Task: estimate the DFT (LDA) result for NbTaV2O8 (space group Pm) (spins ferromagnetic).
Answer: cell parameter a 4.641 Å, b-axis length 2.939 Å, lattice constant c 9.311 Å, volumetric mass density 6.587 g/cm^3, mean NN distance 1.920 Å and ∠(a, c) of the conventional cell 90.15 degrees

Task: estimate the DFT-PBE result for TiNbSr2O6 (space group P4/mmm).
Answer: cell parameter a 4.005 Å, lattice constant c 8.016 Å, volumetric mass density 5.322 g/cm^3, mean NN distance 2.148 Å, minimum first-shell distance around O 1.995 Å and largest O–ligand distance in the first coordination shell 2.012 Å